Calculated properties

Crystal  Symmetry  Case  Functional  Remark  Result
Rh  Fm-3m  random distribution of interstitial nitrogen, 5.8 for every 100 atomic sites of the perfect crystal  LDA on PBEsol geometries  -  DOS at EF 1.4 states/(eV atom)
W  Im-3m  isolated [110] nanowire with a diameter of 1.28 nm, made, 36 atoms per period  RPBE on rescaled r²SCAN geometries  -  DOS at EF 0.868 states/(eV atom)
Ta  Im-3m  free-standing (110) nanofilm (thickness 1.87 nm), thickness of 8 atomic planes  PBEsol on rescaled r²SCAN geometries  -  DOS at EF 1.23 states/(eV atom)
Ru  P63/mmc  free-standing (11-20) nanofilm (thickness 0.95 nm), thickness of 7 atomic planes  r2SCAN  magnetic here, unlike the bulk, perhaps spuriously; functionals differ widely on its moments  DOS at EF 1.13 states/(eV atom)
Al  Fm-3m  free-standing (111) nanofilm (thickness 1.15 nm), 5-atomic-layer slab, ordered N adsorption on the top side at a coverage of 7.3 × 10¹⁴ atoms/cm²  r2SCAN  -  electronic density of states D(EF) per atom of the conducting material 0.415 states/(eV atom)
Rh1 Si1  P213  free-standing (111) nanofilm (thickness 0.81 nm), asymmetric slab of 12 atomic layers, Rh-terminated top surface cut 0.81 Å above the next Si layer  PBEsol + non-self-consistent spin-orbit coupling on rescaled r²SCAN geometries  -  DOS at EF 0.685 states/(eV atom)
Al3Ti  I4/mmm  randomly placed Al vacancies, D022 structure, 6.2 per 100 lattice sites, or 8% of the Al sites  r²SCAN on PBEsol geometries  -  DOS at EF 0.55 states/(eV atom)
Al1 Rh1  Pm-3m  free-standing (110) nanofilm (thickness 2.95 nm), thickness of 14 atomic planes  RPBE on rescaled r²SCAN geometries  -  DOS at EF 0.284 states/(eV atom)
Al2 Cu1  I4/mcm  isolated [110] nanowire with a diameter of 0.62 nm, made, 18 atoms per unit cell, composition Al12Cu6  r2SCAN  magnetic here, unlike the bulk, perhaps spuriously; another spin state competes  DOS at EF 0.375 states/(eV atom)
Ir  Fm-3m  randomly distributed substitutional Cu on Ir sites, 2.9 for every 100 atomic sites of the perfect crystal  r²SCAN on PBEsol geometries  -  DOS at EF 0.86 states/(eV atom)
Al3 Sc1  Pm-3m  free-standing (110) nanofilm (thickness 0.72 nm), 5 atomic planes, Al termination on each side, ordered F adsorption on the top surface at 4.2 atoms nm⁻²  RPBE on rescaled r²SCAN geometries  -  electronic density of states D(EF) per atom of the conducting material 0.492 states/(eV atom)
Ni1 Si1  Pnma  free-standing (001) nanofilm (thickness 1.11 nm), 16-atomic-layer slab, Si-terminated on both sides, unrelaxed spacing of 0.59 Å to the subsurface Ni layer  PBEsol on rescaled r²SCAN geometries  -  DOS at EF 0.380 states/(eV atom)